Calculated properties

| compound | space group | system | method | electronic DOS in a window of about ±0.2 eV centered on the Fermi energy [states/eV per atom] |
|---|---|---|---|---|
| Pt2Zn4AlSi | - | (11-20) surface slab, ~10 Å thick, indexed on the ordered crystal's axes, outermost Pt replaced by Rh | DFT-PBEsol | 0.350 |
| (0001)-oriented Pu2TaRh9 surface | P-3m1 | 20.4 Å slab | DFT-r2SCAN | 1.827 |